{"formula": "trigonal SrSiV2O8", "sg": "P-3", "case": "neutral oxygen monovacancy (v_O) (3-fold site), 36-atom cell", "xc": "HSE06", "remark": "doubtful: the result may have an error that comes from the set-up or the analysis", "max. atomic spin moment ms [μ_B]": 0.741}
{"formula": "monoclinic iron tantalum sulfide (FeTa2S6)", "sg": "Cm", "xc": "vdW-DF-cx", "formation energy per atom [eV per atom]": -1.11}